First-principles data

According to hybrid DFT (HSE06), the (100) surface plane of tetragonal Pt4Pd4Bi (space group I4/mmm) (8.5 Å film) (remark: doubtful: it includes the strain energy of another functional's geometry) has a surface energy of 1.50 J/m2.
According to DFT (LDA), the (10-10) surface plane of hexagonal Ag2V3S6Se (space group P-62m) (14.1 Å film) (remark: doubtful: it includes the strain energy of another functional's geometry) has a surface energy of 1.23 J/m2.
At the DFT (r2SCAN) level, the (110) surface of IrRhZnSi (space group F-43m) (4.2 Å film) shows a surface energy of 1.61 J/m2.
According to MACE-MPA-0 (machine-learned potential), the (001) surface plane of monoclinic CrPd3Au (space group C2/c) (9.0 Å film) (remark: not the ground state) has a surface energy of 1.23 J/m2.
According to DFT (r2SCAN), the (110) surface plane of tetragonal Hf3Pd5 (space group P4/mmm) (9.6 Å film) has a surface energy of 1.66 J/m2.
At the DFT (r2SCAN) level, the (110) surface plane of monoclinic Sn5S6 (space group C2/m) (11.8 Å film) (remark: doubtful: the cells may differ in a second way, such as a distortion that only some of them made, so their differences needn't come from the stated change) shows a surface energy of 0.06 J/m2.
According to DFT (PBEsol), the (11-20) surface plane of rhombohedral TiVC (space group R3m) (6.0 Å film) has a surface energy of 3.30 J/m2.
At the hybrid DFT (HSE06) level, the (001) surface plane of monoclinic Sr4IrPd (space group C2/c) (12.8 Å film) (remark: doubtful: it includes the strain energy of another functional's geometry) shows a surface energy of 0.39 J/m2.
According to DFT (r2SCAN), the (110) surface plane of tetragonal ordered Hf0.2Ti0.8C (space group I4/mmm) (6.6 Å film) has a surface energy of 1.76 J/m2.
According to DFT (PBEsol), the (10-10) surface plane of hexagonal TiIrP (space group P-62m) (21.5 Å film) has a surface energy of 2.50 J/m2.
According to DFT (PBEsol), the (100) surface plane of tetragonal ordered Cd0.2Zn0.8Te (space group I-4) (14.6 Å film) has a surface energy of 0.59 J/m2.
According to DFT (PBEsol), the (110) surface plane of tetragonal BaGeP2 (space group I-42d) (20.3 Å film) has a surface energy of 0.54 J/m2.